Mo1 N2 W1 in P3m1 | GGA-PBEsol | lowest Γ-point phonon frequency excluding acoustic modes (imaginary reported as negative): 92.36 cm⁻¹
As2 Au1 Ba2 Pt1 in P-6m2 | SevenNet-0 (machine-learned potential) | lowest Γ-point phonon frequency excluding acoustic modes (imaginary reported as negative): 38.30 cm⁻¹
CoPtNi in P4/nmm | SevenNet-0 (machine-learned potential) | lowest Γ-point phonon frequency excluding acoustic modes (imaginary reported as negative): 54.42 cm⁻¹
Hg3 Se1 Te4 Zn2 in Cm | PET-OMat-S+D3(BJ) (machine-learned potential) | lowest Γ-point phonon frequency excluding acoustic modes (imaginary reported as negative): 17.20 cm⁻¹
Al1 Ga1 N1 P1 in P3m1 | PET-MAD-S 1.6 (machine-learned potential) | lowest Γ-point phonon frequency excluding acoustic modes (imaginary reported as negative): 80.42 cm⁻¹
BiSbTe3 in Cm | SevenNet-0+D3(BJ) (machine-learned potential) | lowest Γ-point phonon frequency excluding acoustic modes (imaginary reported as negative): 28.97 cm⁻¹
C4 Ge1 Si3 Sn2 in P3m1 | PET-OMat-S (machine-learned potential) | lowest Γ-point phonon frequency excluding acoustic modes (imaginary reported as negative): 71.92 cm⁻¹
Sc3Al2N5 in C2/m | SevenNet-0+D3(BJ) (machine-learned potential) | lowest Γ-point phonon frequency excluding acoustic modes (imaginary reported as negative): 82.89 cm⁻¹
BaSrNF in R3m | SevenNet-l3i5 (machine-learned potential) | lowest Γ-point phonon frequency excluding acoustic modes (imaginary reported as negative): 74.08 cm⁻¹
Co2CSe in Pmn21 | MACE-MPA-0 (machine-learned potential) | lowest Γ-point phonon frequency excluding acoustic modes (imaginary reported as negative): 70.73 cm⁻¹
In2 Se1 Te1 in R3m | PET-OMat-S+D3(BJ) (machine-learned potential) | lowest Γ-point phonon frequency excluding acoustic modes (imaginary reported as negative): 33.39 cm⁻¹
InGaSe2 in P-3m1 | PBE+D3(BJ) | lowest Γ-point phonon frequency excluding acoustic modes (imaginary reported as negative): 17.81 cm⁻¹